Calculations on F-43m GaAs containing 6.9×10²⁰ cm⁻³ of O_As defects (3.12% of As sites) (neutral dopants in a periodic supercell, undoped r2SCAN lattice parameters, without SOC) with HSE06 on r2SCAN geometries (remark: not checked against measurements) yield a calculated bandgap of the undoped material of 1.304 eV.
Calculations on InP (F-43m) with Ge on 3.7% of the P sites (7.3×10²⁰ cm⁻³) (periodic array of neutral dopants, at the undoped r2SCAN+rVV10 lattice, no spin-orbit coupling) with LAK on r2SCAN geometries (remark: not checked against measurements) yield a calculated bandgap of the undoped material of 1.606 eV.
With DFT (r2SCAN), we obtain for SnO2 (P42/mnm) with Pb on 6.25% of the Sn sites (1.7×10²¹ cm⁻³) (periodic array of neutral dopants, at the undoped r2SCAN lattice, no spin-orbit coupling) (remark: not checked against measurements) a calculated bandgap of the undoped material of 1.787 eV and a calculated doped-supercell band gap (filled to empty bands, sampled k-points) of 1.627 eV.
Calculations on a 3C-SiC crystal (F-43m) with 3.0×10²¹ aluminum atoms per cubic centimeter incorporated on 6.25% of its carbon sites (neutral dopants in a periodic supercell, undoped r2SCAN lattice parameters, without SOC) with LAK on r2SCAN geometries (remark: not checked against measurements) yield a calculated bandgap of the undoped material of 2.134 eV.
With DFT (r2SCAN), we obtain for F-43m InAs containing 5.6×10²⁰ cm⁻³ of Ge_As defects (3.12% of As sites) (neutral dopant repeated periodically, cell clamped at the dopant-free r2SCAN+rVV10 lattice, SO coupling ignored) (remark: not checked against measurements) a calculated bandgap of the undoped material of 0.134 eV.
Calculations on As-doped 2H-WSe2 (P63/mmc) with 1% of Se sites substituted (3.2×10²⁰ cm⁻³) (layered bulk, neutral dopants in a periodic supercell, undoped r2SCAN+rVV10 lattice parameters, without SOC) with r2SCAN on r2SCAN+rVV10 geometries (remark: not checked against measurements) yield a calculated bandgap of the undoped material of 1.136 eV.
With TASK on r2SCAN geometries, we obtain for Lu-doped InGaZnO4 (R3m, 25% of In sites substituted, 3.1×10²¹ cm⁻³) (Ga/Zn layer-ordered crystal, periodic neutral dopants, pristine r2SCAN cell, no SOC) (remark: not checked against measurements) a calculated bandgap of the undoped material of 2.669 eV and a calculated doped-supercell band gap (filled to empty bands, sampled k-points) of 2.961 eV.
Calculations on W-doped InGaZnO4 (R3m, 11.1% of Zn sites substituted, 1.4×10²¹ cm⁻³) (crystal with separate Ga and Zn layers, neutral dopants in a periodic supercell, undoped r2SCAN lattice parameters, Cs site symmetry, without SOC) with HSE06 on r2SCAN geometries (remark: not checked against measurements) yield a calculated bandgap of the undoped material of 2.995 eV.
With LAK on r2SCAN geometries, we obtain for 4H-SiC (space group P6₃mc) in which Al replaces 2.78% of the C atoms (1.3×10²¹ cm⁻³) (periodic neutral impurity centers of 3m symmetry, pseudo-cubic site with a first shell of 4 Si, pristine r2SCAN lattice vectors, non-SOC calculation) (remark: not checked against measurements) a calculated bandgap of the undoped material of 3.008 eV.
With LAK on r2SCAN geometries, we obtain for Ge-doped InGaZnO4 (R3m, 25% of Ga sites substituted, 3.1×10²¹ cm⁻³) (Ga/Zn layer-ordered crystal, periodic neutral dopants, pristine r2SCAN cell, no SOC) (remark: not checked against measurements) a calculated bandgap of the undoped material of 1.981 eV.